First-principles data

rSCAN predicts that triclinic ordered MgSn0.25Ge0.25Si0.5O3 (P1) (remark: doubtful: it includes the strain energy of another functional's geometry) has a mixing enthalpy with respect to Cc Mg2GeSiO6 and Cc Mg2SnSiO6 of 13.75 meV/atom.